Simulation summary

According to r²SCAN, ScFe₂₂B₆ [Fm3̄m] has a magnetisation of 2.02 T and a spin polarisation at Fermi level of -56 %.

At the r²SCAN level, La₃MgAg₂ [P4/mmm] shows a hydrostatic bulk modulus of 44.1 GPa.